Formula, Space group, Theory, Result
Co3Ag, I4/mmm, EAM (force field), G_VRH 46.63 GPa; E_Hill 127.5 GPa; elastic stiffness c11 188.4 GPa; elastic stiffness c12 150.2 GPa; elastic stiffness c13 141.2 GPa; elastic stiffness c33 196.7 GPa
L12-ordered AgAu3, -, PET-OMAD-S (machine-learned potential), "G_VRH 28.39 GPa; E_Hill 79.97 GPa; mixing enthalpy (reference states: Au and Ag, both in space group Fm-3m) -42.84 meV per atom"
TiSi2C3, P63mc, DFT-PBE, G_VRH 89.81 GPa; E_Hill 232.6 GPa; elastic stiffness c11 374.2 GPa; elastic stiffness c12 105.4 GPa
Ti3SnO8 (titanium tin oxide), C222, MACE-MPA-0 (machine-learned potential), G_VRH 51.79 GPa; E_Hill 141.1 GPa; mixing energy relative to SnO2 and TiO2 in the I41/amd structure 22.55 meV per atom; Poisson's ratio (Hill) 0.362; aggregate compressional wave velocity VP 7.409 km/s; isotropic aggregate VS 3.448 km/s